Computed values

Task: estimate the PET-OMAD-S (machine-learned potential) result for beta-silicon nitride (0001) (7.3 Å thick film).
Answer: γ_surf 2.83 J m-2
Measurements on Si3N4 (phase not stated) find a mean surface energy of 1.8 J/m² (powder, clean, not oxidised).

Q: What does HSE06@PBE give for the (100) surface of CsLiBr2 (space group P4/nmm) (7.8 Å film)?
A: The E_vac − E_VBM is 6.72 eV.